First-principles data

DFT (r2SCAN) predicts that amorphous In-Ga-Sn-Zn oxide (In:Ga:Sn:Zn = 2:1:1:2) (remark: a learned potential made the glass; not checked against measurements) has a mean coordination number of Sn of 5.85, a mean coordination number of Zn of 4.49 and a mean coordination number of O of 3.61.